When Mn3Ta5 (P4/mmm) is calculated with DFT (r2SCAN), the elastic constant (C11) is 449 GPa, the elastic constant (C12) is 120 GPa, the elastic constant (C13) is 155 GPa, the elastic constant (C33) is 405 GPa, the elastic constant (C44) is 103 GPa and the elastic constant (C66) is 91.8 GPa. When Y2ScRu (Pnma) is calculated with DFT (r2SCAN), the elastic constant (C11) is 107 GPa, the elastic constant (C12) is 45.6 GPa, the elastic constant (C13) is 53.7 GPa, the elastic constant (C22) is 109 GPa, the elastic constant (C23) is 40.0 GPa and the elastic constant (C33) is 102 GPa. When Pt3RhLa4 (Pmm2) is calculated with DFT (r2SCAN), the elastic constant (C44) is 36.4 GPa, the elastic constant (C55) is 16.8 GPa and the elastic constant (C66) is 27.3 GPa. When double perovskite TiZnLa2O6 is calculated with DFT (r2SCAN), the elastic constant (C11) is 285 GPa, the elastic constant (C12) is 118 GPa, the elastic constant (C13) is 136 GPa, the elastic constant (C22) is 220 GPa, the elastic constant (C23) is 119 GPa and the elastic constant (C33) is 252 GPa. We ran DFT (r2SCAN) on TaSc2Ca3N6 (C2/m) and found that its elastic constant (C11) is 326 GPa, its elastic constant (C12) is 96.2 GPa, its elastic constant (C13) is 86.1 GPa, its elastic constant (C22) is 328 GPa, its elastic constant (C23) is 85.8 GPa and its elastic constant (C33) is 331 GPa. We ran DFT (r2SCAN) on AlIr2ZrCa (I-4m2) and found that its elastic constant (C11) is 151 GPa, its elastic constant (C12) is 107 GPa, its elastic constant (C13) is 107 GPa, its elastic constant (C33) is 216 GPa, its elastic constant (C44) is 26.5 GPa and its elastic constant (C66) is 66.5 GPa. When C4H9NO (P21/c) is calculated with r2SCAN+rVV10, the elastic constant (C11) is 17.9 GPa, the elastic constant (C12) is 9.9 GPa, the elastic constant (C13) is 10.6 GPa, the elastic constant (C22) is 21.5 GPa, the elastic constant (C23) is 7.3 GPa and the elastic constant (C33) is 28.8 GPa. When Lu2Ba3O7 (I4/mmm) is calculated with DFT (r2SCAN), the elastic constant (C11) is 199 GPa, the elastic constant (C12) is 52.0 GPa, the elastic constant (C13) is 55.9 GPa, the elastic constant (C33) is 196 GPa, the elastic constant (C44) is 44.8 GPa and the elastic constant (C66) is 53.0 GPa. When Mn2(PO4)Cl (Pna21) is calculated with r2SCAN+U, the elastic constant (C44) is 31.5 GPa, the elastic constant (C55) is 27.8 GPa and the elastic constant (C66) is 22.4 GPa. When PtSrP2O7 (Imma) is calculated with DFT (r2SCAN), the elastic constant (C11) is 79.6 GPa, the elastic constant (C12) is 50.7 GPa, the elastic constant (C13) is 41.8 GPa, the elastic constant (C22) is 126 GPa, the elastic constant (C23) is 60.3 GPa and the elastic constant (C33) is 178 GPa. When C2H12Fe2N2O10P2 (P21/c) is calculated with r2SCAN+U+rVV10, the elastic constant (C44) is 23.0 GPa, the elastic constant (C55) is 22.3 GPa, the elastic constant (C66) is 34.1 GPa, the elastic constant (C15) is 8.5 GPa, the elastic constant (C25) is 4.6 GPa and the elastic constant (C35) is 17.4 GPa. When Cr2V2C3 (C2/m) is calculated with DFT (r2SCAN), the elastic constant (C11) is 380 GPa, the elastic constant (C12) is 118 GPa, the elastic constant (C13) is 95.6 GPa, the elastic constant (C22) is 404 GPa, the elastic constant (C23) is 92.0 GPa and the elastic constant (C33) is 414 GPa. We ran DFT (r2SCAN) on InGa2N3 (Cc) and found that its elastic constant (C11) is 322 GPa, its elastic constant (C12) is 118 GPa, its elastic constant (C13) is 86.4 GPa, its elastic constant (C22) is 323 GPa, its elastic constant (C23) is 89.8 GPa and its elastic constant (C33) is 338 GPa. When Ag3Dy2CsTe5 (Cmcm) is calculated with r2SCAN+rVV10, the elastic constant (C44) is 20.6 GPa, the elastic constant (C55) is 18.7 GPa and the elastic constant (C66) is 18.3 GPa. When Cu2CoMn3P6O24 (P1) is calculated with r2SCAN+U, the elastic constant (C24) is -13.9 GPa, the elastic constant (C25) is -1.8 GPa, the elastic constant (C26) is 26.9 GPa, the elastic constant (C34) is -14.2 GPa, the elastic constant (C35) is 18.8 GPa and the elastic constant (C36) is 6.1 GPa. We ran DFT (r2SCAN) on Pd2Sr3As4 (C2/m) and found that its elastic constant (C46) is -3.7 GPa.